DFT results

With r2SCAN+rVV10, we obtain for cubic YZn(111) on rhombohedral B(10-11) (remark: this method failed a lab check: work of separation) an interface separation energy of 3.93 J/m^2.
Calculations on Ccce AuSn4(010) on Pa-3 RuTe2(100) with r2SCAN+rVV10 (remark: this method failed a lab check: work of separation) yield an interface separation energy of 0.917 J/m^2.
With r2SCAN+rVV10, we obtain for tetragonal InGaP₂(100) [zincblende (110)] on orthorhombic CaZrO₃(001) an interface separation energy of 1.35 J/m^2, a shortest nearest-neighbor distance across the interface of 1.90 Å and an interface dipole potential step ΔV of 1.68 eV.
Calculations on cubic PbTiO₃(110) on tetragonal CuInSe₂(110) with r2SCAN+rVV10 yield an interface separation energy of 0.972 J/m^2 and a shortest nearest-neighbor distance across the interface of 2.18 Å.
Calculations on triclinic CaGe₂O₅(010) on monoclinic Ta₂O₅(110), coincidence cell 2 with r2SCAN+rVV10 yield an interface separation energy of 1.61 J/m^2, a shortest nearest-neighbor distance across the interface of 1.97 Å and an interface dipole potential step ΔV of 1.23 eV.
Calculations on Fm-3m ThP(100) on Fm-3m Cu(100) with r2SCAN+rVV10 yield an interface separation energy of 2.09 J/m^2, a shortest nearest-neighbor distance across the interface of 2.52 Å and a contact potential difference of -1.76 eV.
Calculations on orthorhombic Ag₂BaSnSe₄(100) on trigonal Si₃N₄(10-10) with r2SCAN+rVV10 yield an interface separation energy of 1.28 J/m^2, a shortest nearest-neighbor distance across the interface of 2.14 Å and an interface dipole potential step ΔV of -1.10 eV.
Calculations on R-3m BaSiF6(11-20) on Pnma Ca2GeO4(101) with r2SCAN+rVV10 yield an interface separation energy of 0.621 J/m^2, a shortest nearest-neighbor distance across the interface of 2.28 Å and an interface dipole potential step ΔV of 1.62 eV.
Calculations on tetragonal ThOSe(001) on cubic GaAs(100) with r2SCAN+rVV10 yield an interface separation energy of 0.794 J/m^2, a shortest nearest-neighbor distance across the interface of 2.69 Å and an interface dipole potential step ΔV of 0.0700 eV.
Calculations on cubic BaZrO₃(110) on tetragonal CuGaTe₂(110) with r2SCAN+rVV10 yield an interface separation energy of 1.09 J/m^2, a shortest nearest-neighbor distance across the interface of 1.88 Å and an interface dipole potential step ΔV of -1.48 eV.
With r2SCAN+rVV10, we obtain for R-3m NaInSe2(10-14) on I-4 ZnIn2Se4(001), fit 2 an interface separation energy of 0.689 J/m^2, a shortest nearest-neighbor distance across the interface of 2.69 Å and an interface dipole potential step ΔV of -0.643 eV.
Calculations on P63/mcm Zr5Si3(0001) on Fm-3m Ca(111) with r2SCAN+rVV10 yield an interface separation energy of 1.82 J/m^2, a shortest nearest-neighbor distance across the interface of 2.93 Å and a contact potential difference of 0.906 eV.
With r2SCAN+rVV10, we obtain for hexagonal VB₂(10-12) on cubic BN(110) (remark: this method failed a lab check: work of separation) an interface separation energy of 1.78 J/m^2.
With r2SCAN+rVV10, we obtain for hexagonal NdGa₂(10-12) on chalcopyrite-type ZnSnSb₂(110) (remark: this method failed a lab check: work of separation) an interface separation energy of 1.72 J/m^2.
With r2SCAN+rVV10, we obtain for cubic ScPd₃(110) on monoclinic MgV₂O₆(001) (remark: this method failed a lab check: work of separation) an interface separation energy of 1.45 J/m^2.
With r2SCAN+rVV10, we obtain for F-43m ZnSe(110) on Pnma LaScO3(100) an interface separation energy of 1.18 J/m^2, a shortest nearest-neighbor distance across the interface of 1.95 Å and an interface dipole potential step ΔV of 1.33 eV.
With r2SCAN+rVV10, we obtain for orthorhombic Pd₂B(110) on hexagonal CdSe(10-10) (remark: this method failed a lab check: work of separation) an interface separation energy of 1.33 J/m^2.
Calculations on tetragonal BiOCl(001) on perovskite KTaO₃(100) with r2SCAN+rVV10 yield an interface separation energy of 0.193 J/m^2, a shortest nearest-neighbor distance across the interface of 3.35 Å and an interface dipole potential step ΔV of 0.184 eV.
Calculations on trigonal V₆C₅(0001) on CaCu5-type YCo₅(0001) with r2SCAN+rVV10 yield an interface separation energy of 5.48 J/m^2, a shortest nearest-neighbor distance across the interface of 1.80 Å and a contact potential difference of 1.04 eV.
With r2SCAN+rVV10, we obtain for the TaN-terminated Ta₂N(10−11) (ε-Fe2N structure)–W(110) interface a work of interfacial separation per unit area of 3.83 J/m^2, a work of adhesion (limited to the metal's work of cohesion) of 3.83 J/m^2, a contact angle θ of 91.1 degrees and an interfacial distance of 1.59 Å.
Calculations on pyrochlore Bi₂Ir₂O₇(110) on cubic InAs(110) with r2SCAN+rVV10 (remark: this method failed a lab check: work of separation) yield an interface separation energy of 1.02 J/m^2.
Calculations on trigonal La₂O₂S(0001) on rhombohedral RbHoSe₂(11-20), coincidence cell 4 with r2SCAN+rVV10 yield an interface separation energy of 0.756 J/m^2, a shortest nearest-neighbor distance across the interface of 2.11 Å and an interface dipole potential step ΔV of -0.306 eV.
With r2SCAN+rVV10, we obtain for cubic La(111) on hexagonal Ti₂GaC(10-10), coincidence cell 3 an interface separation energy of 2.03 J/m^2, a shortest nearest-neighbor distance across the interface of 2.64 Å and a contact potential difference of -0.675 eV.
With r2SCAN+rVV10, we obtain for tetragonal InGaAs₂(112) [zincblende (110)] on tetragonal CuInSe₂(110), coincidence cell 2 an interface separation energy of 1.25 J/m^2, a shortest nearest-neighbor distance across the interface of 2.34 Å and an interface dipole potential step ΔV of -0.180 eV.
Calculations on Fm-3m HfN(100) on Pm-3m SrHg(100) with r2SCAN+rVV10 yield an interface separation energy of 1.60 J/m^2, a shortest nearest-neighbor distance across the interface of 2.85 Å and a contact potential difference of -1.09 eV.
Calculations on face-centered cubic Au(100) on tetragonal BaHfN₂(001), coincidence cell 2 with r2SCAN+rVV10 (remark: this method failed a lab check: work of separation) yield an interface separation energy of 1.04 J/m^2.
With r2SCAN+rVV10, we obtain for α-Ta(100) on cubic SrO(100) (remark: this method failed a lab check: work of separation) an interface separation energy of 1.31 J/m^2.
Calculations on monoclinic SrNb₂O₆(010) on tetragonal CuGaSe₂(110) with r2SCAN+rVV10 yield an interface separation energy of 0.496 J/m^2, a shortest nearest-neighbor distance across the interface of 1.92 Å and an interface dipole potential step ΔV of -0.915 eV.
With r2SCAN+rVV10, we obtain for Fm-3m TiN(100) on P63/mmc Sm(0001) an interface separation energy of 2.08 J/m^2, a shortest nearest-neighbor distance across the interface of 2.45 Å and a contact potential difference of -0.503 eV.
Calculations on rhombohedral Zr₃O(10-11) on orthorhombic LaOS(110) with r2SCAN+rVV10 (remark: this method failed a lab check: work of separation) yield an interface separation energy of 3.03 J/m^2.
With r2SCAN+rVV10, we obtain for stannite-type Ag₂ZnSnS₄(001) on rhombohedral YI₃(0001) an interface separation energy of 0.286 J/m^2, a shortest nearest-neighbor distance across the interface of 2.99 Å and an interface dipole potential step ΔV of 0.625 eV.
With r2SCAN+rVV10, we obtain for the ZnAl₂O₄(001) (spinel structure)–Ag(111) interface (remark: this method failed a lab check: a work of adhesion's change between two substrates) a work of interfacial separation per unit area of 0.710 J/m^2, a work of adhesion (limited to the metal's work of cohesion) of 0.712 J/m^2 and a contact angle θ of 115 degrees.